{"compound": "monoclinic AgGa2ZrO6", "space_group": "Pc", "method": "r²SCAN", "volume [Å³ per atom]": 11.4}
{"compound": "tetragonal YCo4Si2", "space_group": "P42/mnm", "method": "r²SCAN", "volume [Å³ per atom]": 13.3}
{"compound": "Ca3RuO5", "space_group": "Pmma", "method": "r²SCAN", "volume [Å³ per atom]": 12.7}
{"compound": "tetragonal CsCoO2", "space_group": "I-42d", "method": "r2SCAN+U", "volume [Å³ per atom]": 17.9}
{"compound": "monoclinic Er2LuC2", "space_group": "P21/m", "method": "r²SCAN", "volume [Å³ per atom]": 19.1}
{"compound": "orthorhombic MnZrO3", "space_group": "Pnma", "method": "r2SCAN+U", "volume [Å³ per atom]": 11.9}
{"compound": "tetragonal Ca2InSn2", "space_group": "P4/mnc", "method": "r²SCAN", "volume [Å³ per atom]": 28.8}
{"compound": "orthorhombic Ta2Ni4Ir3Se", "space_group": "Cmmm", "method": "r2SCAN+rVV10", "volume [Å³ per atom]": 13.6}
{"compound": "tetragonal KTi2BiTe", "space_group": "I4mm", "method": "r²SCAN", "volume [Å³ per atom]": 30.1}
{"compound": "orthorhombic Ta4B3", "space_group": "Cmcm", "system": "spin polarization neglected", "method": "r²SCAN", "volume [Å³ per atom]": 12.3}
{"compound": "orthorhombic BiCrBPTe6", "space_group": "Pca21", "method": "r2SCAN+rVV10", "volume [Å³ per atom]": 26.0}
{"compound": "PaTe2", "space_group": "P-3m1", "method": "r2SCAN+rVV10", "volume [Å³ per atom]": 38.4}
{"compound": "monoclinic Lu4Cu4O9", "space_group": "P21/m", "method": "r2SCAN+U", "volume [Å³ per atom]": 13.8}
{"compound": "rhombohedral MoSn3As6", "space_group": "R-3m", "method": "r2SCAN+rVV10", "volume [Å³ per atom]": 22.9}
{"compound": "monoclinic WIr3Si4", "space_group": "P21/m", "method": "r²SCAN", "volume [Å³ per atom]": 14.4}
{"compound": "ZrGaSi2", "space_group": "I4/mmm", "method": "r²SCAN", "volume [Å³ per atom]": 17.1}
{"compound": "trigonal Cd2Sc2O5", "space_group": "P-3m1", "method": "r²SCAN", "volume [Å³ per atom]": 13.1}
{"compound": "orthorhombic CoSn2O6", "space_group": "Pbcn", "method": "r2SCAN+U+rVV10", "volume [Å³ per atom]": 10.7}
{"compound": "orthorhombic NiCu4P2", "space_group": "Cmcm", "method": "r2SCAN+rVV10", "volume [Å³ per atom]": 12.6}
{"compound": "rhombohedral In4B", "space_group": "R-3m", "method": "r²SCAN", "volume [Å³ per atom]": 23.7}
{"compound": "Sr2ZnGe", "space_group": "P21/m", "method": "r²SCAN", "volume [Å³ per atom]": 29.8}
{"compound": "orthorhombic Ba5Ir2O10", "space_group": "C2221", "method": "r²SCAN", "volume [Å³ per atom]": 16.3}
{"compound": "monoclinic MgAl2SiO6", "space_group": "P21/c", "method": "r²SCAN", "volume [Å³ per atom]": 10.0}
{"compound": "Zr3Mn2GaN", "space_group": "Fd-3m", "method": "r²SCAN", "volume [Å³ per atom]": 16.1}
{"compound": "tetragonal CrTi2O6", "space_group": "P-421m", "method": "r2SCAN+U", "volume [Å³ per atom]": 10.1}
{"compound": "cubic CsAg", "space_group": "Pm-3m", "method": "r²SCAN", "volume [Å³ per atom]": 43.6}
{"compound": "Co2Ga3", "space_group": "P-3m1", "method": "r²SCAN", "volume [Å³ per atom]": 13.5}
{"compound": "ScGaTe2Se", "space_group": "C2/m", "method": "r2SCAN+rVV10", "volume [Å³ per atom]": 28.8}
{"compound": "orthorhombic LaAu", "space_group": "Pnma", "system": "spin polarization neglected", "method": "r²SCAN", "volume [Å³ per atom]": 27.6}
{"compound": "monoclinic MgMo3O6", "space_group": "Cm", "method": "r²SCAN", "volume [Å³ per atom]": 11.5}
{"compound": "monoclinic MoCoPt2", "space_group": "C2/m", "method": "r²SCAN", "volume [Å³ per atom]": 14.1}
{"compound": "Na2GeIrO6", "space_group": "P21/c", "method": "r²SCAN", "volume [Å³ per atom]": 10.2}